r²SCAN on r²SCAN+rVV10 geometries run on bare W(110), surface W atom (bonded to H and 10 W, and to P of the adsorbate; level with the adsorbate-free surface's top heavy atom; one of 2 alike) beside reacted PH3 (split into HP (on W) and 2 × H (on W)), coverage 0.88 per nm² (remark: other products may be lower) finished: ground-state Bader charge of W = 0.29 e, Bader charge on core-ionised W, counting the hole's positive charge = -0.31 e, difference between the highest and lowest initial-state W 4f7/2 shifts of like atoms = 0.22 eV